When Na5CuAs2 (space group C2/m) is calculated with DFT-LDA, the calculated band gap is 0.25 eV.

When the (001) surface of Nb2Co7 (space group C2/m) (17.5 Å film) is calculated with HSE03, the calculated band gap is 0.00 eV.

We ran HSE06 hybrid DFT on the (110) surface of MnGaSi (space group I4/mmm) (8.3 Å film) and found that its calculated band gap is 0.00 eV.

We ran HSE06 hybrid DFT on the (110) face of Pt2Ni3Al5 (space group P2/m) (8.2 Å film) and found that its calculated band gap is 0.00 eV.